DFT results

| formula | space group | case | method | density of electronic states g(E) within roughly 0.4 eV on either side of the Fermi level [states/eV per atom] |
|---|---|---|---|---|
| Ca2SnPCl3 | P4/mmm | - | PBE+D3(BJ) | 0.106 |
| Sr₁₁In₃Al₄ | Fm3̄m | - | PBEsol | 0.770 |
| InAl₂N₂P | P3m1 | - | PBEsol | 0.081 |
| NbSiC2 | P3m1 | N substituting for C (next to 3 Nb and 1 Si), 6.25% N | PBEsol | 0.352 |